Computed values

r²SCAN predicts that an O atom (bonded to 1 Ga and 3 Zn; 3.09 Å from the defect) at an O vacancy (charge +2; the missing O was bonded to 1 In, 1 Ga and 1 Zn; nearest metals In at 2.2 Å, Zn at 2.7 Å, Ga at 2.8 Å, Zn at 3.0 Å and Zn at 3.2 Å) in a-InGaZnO4 at a low density of 5.24 g/cm³ (remark: not checked against measurements; a learned potential made the glass; without the cell's charged background, about 0.2 eV higher per unit of positive charge; with the core hole its sign may differ) has an initial-state O 1s binding-energy shift (relative to its element's mean in the defect-free film) of 0.64 eV and an initial-state O 1s binding-energy shift (relative to the same atom without the defect) of 0.24 eV.

r2SCAN+rVV10 gives a T-phase (P42/nmc) HfO2 (001) film with 8 layers of metal ions and vacuum on both sides (Miller indices referred to a 3.6 × 3.6 × 5.2 Å cell, 2 H2O adsorbed per 25 Å² surface cell on each side) (remark: not checked against measurements; it may have no barrier to the lower form; sensitive to the arrangement of H; only metastable; the k-mesh can miss a band edge) an electron affinity (from the bulk band edge, mean of both faces) of 1.59 eV.